Calculated properties

AlSb (space group F-43m) doped with Sn to 1.1×10²¹ cm⁻³ (6.25% substitution of Al), periodically repeated neutral impurity, at the pure host's r2SCAN+rVV10 lattice constants, SOC not included by HSE06 on r2SCAN geometries (remark: not checked against measurements; unreliable, as the coarse k-mesh may polarize the carriers falsely; its carriers are neither clearly free nor bound) → minority-spin VBM minus majority-spin VBM 0.017 eV
InAlP2 (P-4m2) at a substitutional Si doping level of 1.4×10²¹/cm³ (12.5% of Al positions), chemically ordered alloy, periodic neutral impurities, r2SCAN lattice of the undoped host, spin-orbit coupling neglected by HSE06 on r2SCAN geometries (remark: not checked against measurements; unreliable, as the coarse k-mesh may polarize the carriers falsely) → minority-spin VBM minus majority-spin VBM 0.007 eV, minority-minus-majority spin splitting of the conduction band minimum (CBM) 0.112 eV
InGaZnO4:Tl (R3m, 11.1% substitution on the Zn site, [Tl] = 1.4×10²¹ cm⁻³), crystalline, separate Ga and Zn layers, periodic dopants (q = 0), undoped r2SCAN cell, w/o SOC by HSE06 on r2SCAN geometries (remark: not checked against measurements; unreliable, as the coarse k-mesh may polarize the carriers falsely) → minority-spin VBM minus majority-spin VBM 0.019 eV, minority-minus-majority spin splitting of the conduction band minimum (CBM) 0.186 eV
P-doped 2H-MoSe2 (P63/mmc) with 1.56% of Se sites substituted (5.0×10²⁰ cm⁻³), bulk layered compound, periodic impurities in the neutral charge state, lattice vectors from r2SCAN+rVV10 before doping, SOC off by TASK on r2SCAN+rVV10 geometries (remark: not checked against measurements) → minority-spin VBM minus majority-spin VBM 0.014 eV